First-principles data

MACE-MPA-0 (machine-learned potential) predicts that BaSiP2O8 (space group C2/m) (at 1.5 GPa) has an average volume per atom of 12.8 Å³/atom.